Relaxed structures from a DFT study of P on Si's site at the Si core of the Frank partial of vacancy type in SiC (P63mc)

They can include metastable forms and reference structures, such as a clean host or a free molecule. Learned potentials proposed many of the starting structures, and made any amorphous part.

The defect in the perfect supercell (C384PSi383), relaxed in r2SCAN:
768
Lattice="15.992 -20.1532 0 15.992 20.1532 0 0 0 12.3107" pbc="T T T"
C 15.993 -18.329 0
Si 17.787 -17.64 0.001
C 17.76 -15.753 0.003
Si 15.991 -15.115 0.003
C 10.662 -13.228 0
C 15.992 -13.231 0.001
C 21.323 -13.228 0.001
Si 14.215 -12.597 0
Si 19.547 -12.597 0
Si 21.324 -10.078 -0.001
C 10.661 -8.19 0
C 15.992 -8.19 0
C 21.323 -8.19 0
Si 7.108 -7.558 0
Si 12.438 -7.559 0
Si 17.769 -7.559 0
Si 23.099 -7.559 0
C 7.105 -5.663 0.002
C 12.437 -5.664 0.001
C 17.768 -5.664 0.001
C 23.099 -5.664 0.001
Si 5.33 -5.04 0.002
Si 10.661 -5.04 0.001
Si 15.991 -5.04 0.001
Si 21.322 -5.04 0.001
Si 26.651 -5.041 0.001
C 5.329 -3.15 0.001
C 10.661 -3.151 0.001
C 15.992 -3.151 0
C 21.323 -3.151 0
C 26.655 -3.151 -0.001
Si 3.557 -2.521 0
Si 8.885 -2.52 0
Si 14.215 -2.52 0
Si 19.546 -2.52 0
Si 24.876 -2.52 -0.001
Si 10.663 -0.001 -0.001
C 5.332 1.888 0
C 10.661 1.887 0
C 15.992 1.887 -0.001
C 21.323 1.887 -0.001
Si 7.111 2.52 0.001
Si 12.439 2.518 0
Si 17.769 2.518 -0.001
Si 23.098 2.519 -0.001
Si 28.424 2.521 -0.001
C 7.106 4.413 0.002
C 12.437 4.413 0.001
C 17.768 4.413 0.001
C 23.099 4.413 0.001
C 28.428 4.411 0.003
Si 5.331 5.039 0.002
Si 10.661 5.037 0.002
Si 15.991 5.037 0.001
Si 21.321 5.037 0.001
Si 26.649 5.038 0.002
C 10.661 6.926 0.001
C 15.992 6.926 0
C 21.323 6.926 0
Si 8.885 7.557 0
Si 14.215 7.556 0
Si 19.546 7.556 0
Si 24.876 7.557 0
C 10.662 11.965 -0.001
C 15.992 11.964 0
C 21.322 11.965 0
Si 12.438 12.594 0
Si 17.77 12.591 0
C 12.438 14.491 0.002
C 17.768 14.489 0.002
Si 15.991 15.099 0.002
C 15.992 16.993 0
Si 14.225 17.617 -0.001
C 15.105 -15.752 1.536
Si 13.324 -15.117 1.54
Si 18.657 -15.118 1.543
C 13.328 -13.231 1.539
C 18.656 -13.231 1.538
Si 11.55 -12.597 1.539
Si 16.881 -12.597 1.539
C 11.551 -10.703 1.537
C 16.881 -10.704 1.537
C 22.212 -10.702 1.538
Si 7.997 -10.078 1.538
Si 13.328 -10.078 1.538
Si 18.658 -10.078 1.538
C 7.996 -8.189 1.539
C 13.327 -8.19 1.539
C 18.657 -8.19 1.538
C 23.988 -8.189 1.538
Si 9.773 -7.558 1.539
Si 15.104 -7.559 1.539
Si 20.434 -7.559 1.539
Si 25.765 -7.559 1.539
C 9.771 -5.664 1.54
C 15.103 -5.664 1.54
C 20.434 -5.664 1.54
C 25.765 -5.663 1.54
Si 7.995 -5.04 1.54
Si 13.326 -5.04 1.54
Si 18.657 -5.04 1.54
Si 23.987 -5.04 1.54
C 7.995 -3.151 1.54
C 13.326 -3.151 1.539
C 18.658 -3.151 1.539
C 23.989 -3.151 1.538
C 2.661 -3.144 1.538
C 29.323 -3.144 1.536
Si 6.22 -2.52 1.54
Si 11.55 -2.52 1.539
Si 16.881 -2.52 1.539
Si 22.211 -2.52 1.538
Si 27.542 -2.522 1.536
C 0.859 -0.605 1.482
C 6.219 -0.625 1.537
C 11.55 -0.625 1.538
C 16.882 -0.626 1.537
C 22.215 -0.625 1.536
C 27.558 -0.626 1.527
Si 2.679 0.01 1.527
Si 7.999 -0.001 1.538
Si 13.328 -0.001 1.538
Si 18.658 -0.001 1.537
Si 23.99 -0.001 1.536
C 2.666 1.888 1.54
C 7.996 1.887 1.539
C 13.327 1.887 1.539
C 18.658 1.887 1.538
C 23.989 1.887 1.537
C 29.318 1.888 1.538
Si 4.449 2.522 1.54
Si 9.774 2.519 1.54
Si 15.104 2.518 1.539
Si 20.434 2.518 1.538
Si 25.762 2.52 1.538
C 4.44 4.413 1.541
C 9.772 4.413 1.541
C 15.103 4.413 1.54
C 20.433 4.413 1.54
C 25.764 4.413 1.541
Si 7.996 5.038 1.541
Si 13.326 5.037 1.54
Si 18.656 5.037 1.54
Si 23.986 5.038 1.54
C 7.996 6.926 1.54
C 13.327 6.926 1.539
C 18.657 6.926 1.539
C 23.988 6.926 1.539
Si 6.22 7.558 1.539
Si 11.55 7.557 1.539
Si 16.88 7.556 1.539
Si 22.211 7.557 1.538
C 11.551 9.452 1.537
C 16.881 9.452 1.537
C 22.212 9.452 1.537
Si 7.997 10.075 1.538
Si 13.327 10.074 1.538
Si 18.658 10.074 1.538
C 13.327 11.965 1.538
C 18.657 11.964 1.539
Si 15.103 12.592 1.54
Si 20.434 12.595 1.539
C 15.103 14.489 1.541
C 20.432 14.492 1.541
Si 13.326 15.111 1.539
Si 18.656 15.111 1.541
Si 16.877 17.617 1.53
Si 15.095 -17.639 1.554
Si 29.323 0.01 1.551
C 15.993 -18.265 3.079
Si 17.772 -17.631 3.082
C 17.768 -15.742 3.082
Si 15.992 -15.117 3.081
C 10.661 -13.228 3.078
C 15.991 -13.231 3.077
C 21.323 -13.228 3.078
Si 14.215 -12.597 3.078
Si 19.546 -12.597 3.078
C 8.885 -10.702 3.076
C 14.216 -10.703 3.076
C 19.546 -10.703 3.076
Si 10.662 -10.078 3.076
Si 15.993 -10.078 3.076
Si 21.324 -10.078 3.076
C 10.661 -8.19 3.077
C 15.992 -8.19 3.077
C 21.323 -8.19 3.077
Si 7.108 -7.558 3.078
Si 12.438 -7.558 3.078
Si 17.769 -7.559 3.078
Si 23.099 -7.558 3.078
C 7.105 -5.663 3.079
C 12.437 -5.664 3.079
C 17.768 -5.664 3.079
C 23.099 -5.664 3.079
Si 5.33 -5.04 3.08
Si 10.661 -5.04 3.079
Si 15.991 -5.04 3.079
Si 21.322 -5.04 3.079
Si 26.652 -5.04 3.078
C 10.66 -3.151 3.078
C 15.992 -3.151 3.078
C 21.323 -3.151 3.077
C 5.328 -3.15 3.078
C 26.656 -3.15 3.075
Si 3.553 -2.522 3.079
Si 8.885 -2.52 3.078
Si 14.215 -2.52 3.078
Si 19.546 -2.52 3.077
Si 24.877 -2.52 3.076
C 3.541 -0.626 3.068
C 8.884 -0.625 3.076
C 14.216 -0.625 3.077
C 19.548 -0.626 3.076
C 24.884 -0.625 3.072
C 30.209 -0.624 3.076
Si 5.33 0 3.073
Si 10.662 -0.001 3.077
Si 15.993 -0.001 3.077
Si 21.324 -0.001 3.075
Si 26.658 0 3.074
Si 31.971 0.01 3.082
C 5.33 1.887 3.078
C 10.661 1.887 3.078
C 15.992 1.887 3.077
C 21.323 1.887 3.076
C 26.655 1.887 3.075
Si 7.109 2.519 3.079
Si 12.439 2.518 3.078
Si 17.769 2.518 3.077
Si 23.099 2.519 3.077
Si 28.426 2.522 3.082
C 7.106 4.413 3.08
C 12.437 4.413 3.079
C 17.768 4.413 3.079
C 23.099 4.413 3.079
C 28.43 4.413 3.08
Si 5.331 5.039 3.081
Si 10.661 5.037 3.079
Si 15.991 5.037 3.079
Si 21.321 5.037 3.079
Si 26.651 5.039 3.079
C 10.661 6.926 3.078
C 15.992 6.926 3.078
C 21.323 6.926 3.078
Si 8.885 7.557 3.078
Si 14.215 7.556 3.078
Si 19.546 7.556 3.077
Si 24.876 7.557 3.077
C 8.886 9.452 3.076
C 14.216 9.452 3.076
C 19.547 9.452 3.076
Si 10.662 10.075 3.076
Si 15.993 10.074 3.077
Si 21.323 10.075 3.076
C 10.662 11.965 3.077
C 15.992 11.965 3.078
C 21.322 11.965 3.077
Si 12.438 12.595 3.077
Si 17.769 12.593 3.078
C 12.438 14.492 3.078
C 17.768 14.491 3.079
Si 15.992 15.111 3.079
C 15.993 17.009 3.074
Si 14.214 17.632 3.079
Si 15.101 -17.631 4.621
C 15.102 -15.741 4.619
Si 13.325 -15.114 4.619
Si 18.658 -15.114 4.62
C 13.326 -13.228 4.617
C 18.657 -13.228 4.617
Si 11.549 -12.595 4.617
Si 16.881 -12.596 4.617
C 11.551 -10.702 4.615
C 16.881 -10.703 4.615
C 22.212 -10.702 4.615
Si 7.997 -10.078 4.615
Si 13.327 -10.078 4.615
Si 18.658 -10.078 4.615
C 7.996 -8.189 4.616
C 13.327 -8.19 4.616
C 18.658 -8.19 4.616
C 23.989 -8.189 4.616
Si 9.773 -7.558 4.617
Si 15.104 -7.559 4.617
Si 20.434 -7.558 4.616
Si 25.765 -7.558 4.616
C 9.771 -5.663 4.618
C 15.103 -5.664 4.618
C 20.434 -5.664 4.618
C 25.765 -5.663 4.617
Si 7.995 -5.04 4.618
Si 13.326 -5.04 4.618
Si 18.657 -5.04 4.617
Si 23.987 -5.04 4.617
C 2.665 -3.151 4.617
C 7.994 -3.151 4.617
C 13.326 -3.151 4.617
C 18.658 -3.151 4.616
C 23.99 -3.15 4.615
C 29.32 -3.15 4.616
Si 6.219 -2.52 4.617
Si 11.55 -2.52 4.617
Si 16.881 -2.52 4.616
Si 22.212 -2.52 4.615
Si 27.541 -2.52 4.616
C 0.891 -0.626 4.603
C 6.214 -0.625 4.613
C 11.549 -0.625 4.616
C 16.882 -0.626 4.615
C 22.215 -0.625 4.613
C 27.545 -0.625 4.613
Si 2.667 0.002 4.614
Si 7.995 -0.001 4.614
Si 13.327 -0.001 4.616
Si 18.659 -0.001 4.615
Si 23.991 -0.001 4.613
Si 29.316 0.002 4.618
C 2.666 1.888 4.617
C 7.995 1.887 4.617
C 13.326 1.887 4.617
C 18.658 1.887 4.616
C 23.989 1.887 4.614
C 29.319 1.888 4.616
Si 4.444 2.521 4.618
Si 9.773 2.518 4.617
Si 15.104 2.518 4.616
Si 20.434 2.518 4.616
Si 25.763 2.519 4.616
C 4.441 4.413 4.619
C 9.771 4.413 4.618
C 15.103 4.413 4.618
C 20.434 4.413 4.617
C 25.764 4.413 4.618
Si 7.996 5.038 4.618
Si 13.326 5.037 4.618
Si 18.656 5.037 4.617
Si 23.986 5.037 4.617
C 7.996 6.926 4.617
C 13.327 6.926 4.617
C 18.657 6.926 4.617
C 23.988 6.926 4.616
Si 6.22 7.558 4.617
Si 11.55 7.557 4.617
Si 16.88 7.556 4.616
Si 22.211 7.557 4.616
C 11.551 9.452 4.615
C 16.881 9.452 4.615
C 22.212 9.452 4.615
Si 7.997 10.076 4.615
Si 13.328 10.075 4.615
Si 18.658 10.075 4.615
C 13.327 11.966 4.616
C 18.657 11.965 4.616
Si 15.104 12.595 4.616
Si 20.434 12.594 4.617
C 15.104 14.493 4.618
C 20.433 14.49 4.618
Si 13.326 15.113 4.618
Si 18.658 15.111 4.619
Si 16.883 17.631 4.616
C 15.994 -18.266 6.155
Si 17.77 -17.632 6.156
C 17.767 -15.74 6.158
Si 15.992 -15.114 6.158
C 10.661 -13.227 6.155
C 15.992 -13.228 6.156
C 21.322 -13.227 6.156
Si 14.215 -12.595 6.155
Si 19.547 -12.596 6.156
C 8.885 -10.702 6.154
C 14.216 -10.702 6.154
C 19.547 -10.702 6.154
Si 10.662 -10.077 6.154
Si 15.993 -10.078 6.154
Si 21.324 -10.077 6.154
C 10.661 -8.189 6.155
C 15.992 -8.19 6.155
C 21.323 -8.189 6.155
Si 7.108 -7.559 6.155
Si 12.438 -7.558 6.155
Si 17.769 -7.559 6.155
Si 23.1 -7.558 6.155
C 7.106 -5.663 6.157
C 12.437 -5.664 6.157
C 17.768 -5.664 6.156
C 23.1 -5.663 6.156
Si 5.33 -5.041 6.157
Si 10.66 -5.04 6.157
Si 15.991 -5.04 6.156
Si 21.322 -5.04 6.156
Si 26.652 -5.04 6.156
C 5.329 -3.151 6.156
C 10.66 -3.151 6.156
C 15.992 -3.151 6.155
C 21.324 -3.151 6.155
C 26.655 -3.15 6.155
Si 3.555 -2.521 6.155
Si 8.884 -2.52 6.156
Si 14.215 -2.52 6.155
Si 19.546 -2.52 6.155
Si 24.876 -2.52 6.154
C 3.551 -0.625 6.153
C 8.881 -0.625 6.154
C 14.216 -0.626 6.154
C 19.549 -0.625 6.154
C 24.88 -0.625 6.152
C 30.21 -0.625 6.152
Si -0.001 0.001 6.152
Si 5.33 0 6.154
Si 10.661 -0.001 6.154
Si 15.993 -0.001 6.154
Si 21.325 -0.001 6.153
Si 26.653 0 6.152
C 5.33 1.887 6.156
C 10.661 1.887 6.155
C 15.992 1.887 6.155
C 21.324 1.887 6.154
C 26.654 1.888 6.154
Si 7.109 2.519 6.156
Si 12.438 2.518 6.155
Si 17.769 2.518 6.155
Si 23.099 2.518 6.154
Si 28.427 2.521 6.155
C 7.106 4.413 6.158
C 12.437 4.413 6.157
C 17.768 4.413 6.156
C 23.099 4.413 6.156
C 28.429 4.413 6.158
Si 5.331 5.038 6.158
Si 10.661 5.037 6.157
Si 15.991 5.037 6.156
Si 21.321 5.037 6.156
Si 26.651 5.038 6.157
C 10.661 6.926 6.156
C 15.992 6.926 6.155
C 21.323 6.926 6.155
Si 8.885 7.557 6.156
Si 14.215 7.557 6.155
Si 19.546 7.556 6.155
Si 24.876 7.557 6.155
C 8.886 9.452 6.154
C 14.216 9.452 6.154
C 19.547 9.452 6.154
Si 10.662 10.075 6.154
Si 15.993 10.075 6.154
Si 21.323 10.075 6.154
C 10.662 11.965 6.155
C 15.992 11.966 6.155
C 21.323 11.964 6.155
Si 12.438 12.595 6.155
Si 17.769 12.594 6.155
C 12.438 14.491 6.157
C 17.768 14.49 6.157
Si 15.992 15.113 6.157
C 15.993 17.005 6.155
Si 14.216 17.633 6.154
Si 15.1 -17.631 7.689
C 15.102 -15.741 7.698
Si 13.325 -15.114 7.696
Si 18.658 -15.114 7.695
C 13.326 -13.228 7.695
C 18.657 -13.228 7.695
Si 11.549 -12.595 7.694
Si 16.881 -12.597 7.695
C 11.551 -10.702 7.693
C 16.881 -10.703 7.693
C 22.212 -10.702 7.693
Si 7.997 -10.078 7.693
Si 13.327 -10.078 7.693
Si 18.658 -10.078 7.693
C 7.996 -8.189 7.694
C 13.327 -8.19 7.694
C 18.658 -8.19 7.694
C 23.989 -8.189 7.694
Si 9.773 -7.558 7.694
Si 15.104 -7.559 7.694
Si 20.434 -7.558 7.694
Si 25.765 -7.558 7.694
C 9.771 -5.664 7.696
C 15.103 -5.664 7.695
C 20.434 -5.664 7.695
C 25.765 -5.663 7.696
Si 7.995 -5.04 7.696
Si 13.326 -5.04 7.695
Si 18.657 -5.04 7.695
Si 23.987 -5.04 7.695
C 2.665 -3.151 7.695
C 7.994 -3.151 7.695
C 13.326 -3.151 7.695
C 18.658 -3.151 7.694
C 23.99 -3.15 7.694
C 29.32 -3.15 7.694
Si 6.219 -2.52 7.694
Si 11.55 -2.52 7.694
Si 16.881 -2.52 7.694
Si 22.212 -2.52 7.694
Si 27.541 -2.52 7.693
C 0.89 -0.626 7.701
C 6.214 -0.625 7.694
C 11.549 -0.625 7.693
C 16.882 -0.626 7.693
C 22.215 -0.625 7.693
C 27.545 -0.625 7.691
Si 2.667 0.002 7.691
Si 7.995 -0.001 7.694
Si 13.327 -0.001 7.693
Si 18.659 -0.001 7.692
Si 23.991 -0.001 7.693
Si 29.316 0.002 7.686
C 2.666 1.887 7.694
C 7.995 1.887 7.695
C 13.326 1.887 7.694
C 18.658 1.887 7.693
C 23.989 1.887 7.693
C 29.319 1.888 7.692
Si 4.444 2.52 7.694
Si 9.773 2.518 7.695
Si 15.104 2.518 7.694
Si 20.434 2.518 7.693
Si 25.763 2.519 7.693
C 4.441 4.413 7.697
C 9.771 4.413 7.696
C 15.102 4.413 7.695
C 20.434 4.413 7.695
C 25.765 4.413 7.696
Si 7.996 5.038 7.696
Si 13.326 5.037 7.695
Si 18.656 5.037 7.695
Si 23.986 5.037 7.695
C 7.996 6.926 7.695
C 13.327 6.926 7.694
C 18.657 6.926 7.694
C 23.988 6.926 7.694
Si 6.22 7.558 7.695
Si 11.55 7.557 7.694
Si 16.881 7.556 7.694
Si 22.211 7.557 7.694
C 11.551 9.452 7.693
C 16.881 9.452 7.692
C 22.212 9.452 7.693
Si 7.997 10.076 7.693
Si 13.328 10.075 7.693
Si 18.658 10.075 7.693
C 13.327 11.966 7.694
C 18.657 11.965 7.694
Si 15.104 12.595 7.694
Si 20.434 12.594 7.694
C 15.104 14.493 7.697
C 20.433 14.49 7.696
Si 13.326 15.113 7.695
Si 18.658 15.111 7.695
Si 16.883 17.631 7.693
C 15.993 -18.266 9.231
Si 17.772 -17.632 9.229
C 17.768 -15.742 9.235
Si 15.993 -15.118 9.235
C 10.661 -13.228 9.233
C 15.991 -13.231 9.235
C 21.322 -13.228 9.234
Si 14.215 -12.597 9.233
Si 19.546 -12.597 9.234
C 8.885 -10.702 9.232
C 14.216 -10.703 9.232
C 19.547 -10.703 9.232
Si 10.662 -10.078 9.232
Si 15.993 -10.078 9.232
Si 21.324 -10.078 9.232
C 10.661 -8.19 9.233
C 15.992 -8.19 9.233
C 21.323 -8.19 9.233
Si 7.108 -7.559 9.233
Si 12.438 -7.558 9.233
Si 17.769 -7.559 9.233
Si 23.099 -7.558 9.233
C 7.106 -5.663 9.235
C 12.437 -5.664 9.234
C 17.768 -5.664 9.234
C 23.099 -5.664 9.234
Si 5.33 -5.04 9.234
Si 10.661 -5.04 9.234
Si 15.991 -5.04 9.234
Si 21.322 -5.04 9.234
Si 26.652 -5.04 9.235
C 10.66 -3.151 9.234
C 15.992 -3.151 9.233
C 21.323 -3.151 9.233
C 5.328 -3.15 9.234
C 26.656 -3.149 9.234
Si 3.553 -2.522 9.232
Si 8.885 -2.52 9.233
Si 14.215 -2.52 9.233
Si 19.546 -2.52 9.232
Si 24.877 -2.52 9.233
C 3.54 -0.626 9.237
C 8.884 -0.625 9.231
C 14.216 -0.625 9.232
C 19.548 -0.626 9.231
C 24.884 -0.625 9.233
C 30.209 -0.624 9.227
Si 5.33 0 9.234
Si 10.662 -0.001 9.232
Si 15.993 -0.001 9.232
Si 21.324 -0.001 9.231
Si 26.658 0 9.231
Si 31.971 0.009 9.223
C 5.329 1.887 9.233
C 10.661 1.887 9.233
C 15.992 1.887 9.232
C 21.323 1.887 9.232
C 26.654 1.887 9.232
Si 7.109 2.519 9.234
Si 12.439 2.518 9.233
Si 17.769 2.518 9.232
Si 23.099 2.519 9.232
Si 28.426 2.522 9.228
C 7.106 4.413 9.236
C 12.437 4.413 9.234
C 17.768 4.413 9.234
C 23.099 4.413 9.234
C 28.43 4.413 9.236
Si 5.331 5.039 9.235
Si 10.661 5.037 9.234
Si 15.991 5.037 9.234
Si 21.321 5.037 9.234
Si 26.651 5.039 9.235
C 10.661 6.926 9.233
C 15.992 6.926 9.233
C 21.323 6.926 9.233
Si 8.885 7.557 9.233
Si 14.215 7.556 9.233
Si 19.546 7.556 9.233
Si 24.876 7.557 9.233
C 8.886 9.452 9.232
C 14.216 9.452 9.231
C 19.547 9.452 9.231
Si 10.662 10.075 9.232
Si 15.993 10.074 9.231
Si 21.323 10.075 9.232
C 10.662 11.965 9.232
C 15.992 11.965 9.232
C 21.322 11.965 9.233
Si 12.438 12.595 9.233
Si 17.769 12.593 9.233
C 12.439 14.492 9.236
C 17.768 14.491 9.235
Si 15.992 15.111 9.235
C 15.993 17.009 9.236
Si 14.214 17.632 9.23
Si 15.094 -17.64 10.757
C 15.106 -15.753 10.781
Si 13.324 -15.118 10.775
Si 18.657 -15.118 10.773
C 13.328 -13.231 10.772
C 18.656 -13.231 10.774
Si 11.55 -12.597 10.772
Si 16.881 -12.597 10.772
C 11.551 -10.703 10.77
C 16.881 -10.704 10.771
C 22.212 -10.702 10.771
Si 7.997 -10.078 10.771
Si 13.328 -10.078 10.771
Si 18.658 -10.078 10.771
C 7.996 -8.189 10.772
C 13.327 -8.19 10.772
C 18.657 -8.19 10.772
C 23.988 -8.189 10.771
Si 9.773 -7.558 10.772
Si 15.104 -7.559 10.772
Si 20.434 -7.558 10.772
Si 25.765 -7.559 10.772
C 9.771 -5.664 10.773
C 15.103 -5.664 10.773
C 20.434 -5.664 10.773
C 25.765 -5.663 10.773
Si 7.995 -5.04 10.773
Si 13.326 -5.04 10.773
Si 18.657 -5.04 10.773
Si 23.987 -5.04 10.773
C 7.995 -3.151 10.773
C 13.326 -3.151 10.772
C 18.658 -3.151 10.772
C 23.989 -3.151 10.771
C 2.661 -3.144 10.774
C 29.323 -3.144 10.774
Si 6.22 -2.52 10.772
Si 11.55 -2.52 10.772
Si 16.881 -2.52 10.772
Si 22.211 -2.52 10.771
Si 27.542 -2.522 10.773
C 0.859 -0.605 10.821
C 6.218 -0.625 10.77
C 11.55 -0.625 10.771
C 16.882 -0.626 10.77
C 22.214 -0.625 10.77
C 27.558 -0.626 10.776
Si 2.679 0.009 10.779
Si 7.998 -0.001 10.77
Si 13.328 -0.001 10.771
Si 18.658 -0.001 10.77
Si 23.99 -0.001 10.77
Si 29.323 0.01 10.753
C 2.666 1.888 10.771
C 7.996 1.887 10.772
C 13.327 1.887 10.772
C 18.658 1.887 10.771
C 23.989 1.887 10.771
C 29.318 1.888 10.77
Si 4.449 2.522 10.772
Si 9.774 2.519 10.772
Si 15.104 2.518 10.772
Si 20.434 2.518 10.771
Si 25.762 2.52 10.77
C 4.44 4.413 10.775
C 9.772 4.413 10.774
C 15.103 4.413 10.773
C 20.433 4.413 10.773
C 25.764 4.413 10.773
Si 7.996 5.038 10.774
Si 13.326 5.037 10.773
Si 18.656 5.037 10.773
Si 23.986 5.038 10.773
C 7.996 6.926 10.773
C 13.327 6.926 10.772
C 18.657 6.926 10.772
C 23.988 6.926 10.772
Si 6.22 7.557 10.772
Si 11.55 7.557 10.772
Si 16.88 7.556 10.772
Si 22.211 7.557 10.772
C 11.551 9.452 10.77
C 16.881 9.452 10.77
C 22.212 9.452 10.77
Si 7.997 10.075 10.771
Si 13.327 10.074 10.771
Si 18.658 10.074 10.77
C 13.327 11.965 10.771
C 18.657 11.964 10.771
Si 15.103 12.591 10.771
Si 20.434 12.594 10.772
C 15.103 14.489 10.773
C 20.432 14.492 10.774
Si 13.326 15.111 10.774
Si 18.656 15.111 10.773
Si 16.877 17.617 10.779
C 8.886 -10.702 12.309
C 14.216 -10.704 12.309
C 19.547 -10.703 12.309
Si 10.662 -10.078 12.309
Si 15.993 -10.078 12.309
C 3.557 -0.624 12.308
C 8.884 -0.625 12.309
C 14.216 -0.625 12.309
C 19.548 -0.626 12.309
C 24.882 -0.625 12.308
C 30.272 -0.604 12.306
P 0.002 0.001 12.307
Si 5.34 0.001 12.309
Si 15.993 -0.001 12.309
Si 21.324 -0.001 12.309
Si 26.655 0.002 12.308
C 26.654 1.888 12.309
C 8.886 9.452 12.309
C 14.216 9.452 12.309
C 19.547 9.452 12.309
Si 10.662 10.075 12.309
Si 15.993 10.074 12.309
Si 21.323 10.075 12.309
